Calculated properties

Mg0.9Al0.1O1.05 on a 4H-SiC substrate by r2SCAN (remark: a learned potential made the glass) -> insulator mass density ρ 2.874 g/cm3, relative permittivity of the insulating film at optical frequencies 2.842
Ca0.7Zr0.3O1.3 on a 4H-SiC substrate by r2SCAN (remark: a learned potential made the glass) -> insulator mass density ρ 3.499 g/cm3, relative permittivity of the insulating film at optical frequencies 3.397